We ran r2SCAN with HSE06 band edges on O vacancy in Mg3(BO3)F3 (P63/m) (remark: further charges may be stable) and found that its zero-phonon line energy E_ZPL for capture of a hole by the defect with charge 0 is 3.95 eV, its relaxation energy E_rel (hole capture, initial charge 0) is 1.87 eV, its average phonon energy ⟨ħω⟩ for hole trapping at a defect of charge 0 is 85 meV, its lower bound on the HR factor for hole capture at charge 0 is 21.9, its classical nonradiative hole-trapping barrier (defect charge 0 before capture) is 0.58 eV and its PL peak position for radiative hole capture by the 0 charge state is 2.08 eV.
When a substitutional nitrogen impurity at the oxygen site in Ba2 Bi2 O5 (P2_1/c) (2a site at (0, 0, 0)) is calculated with r2SCAN with HSE06 band edges (remark: further charges may be stable), the ZPL energy for electron capture by the 0 charge state is 1.74 eV, the Franck–Condon relaxation energy on electron trapping by the 0 charge state is 0.74 eV, the average phonon energy ⟨ħω⟩ for electron trapping at a defect of charge 0 is 38 meV, the lower bound on the Huang–Rhys factor S for electron capture in charge state 0 is 19.6, the configuration-coordinate crossing-point barrier for electron capture by the 0 charge state is 0.34 eV and the luminescence peak if a centre of charge 0 captures an electron radiatively is 1.00 eV.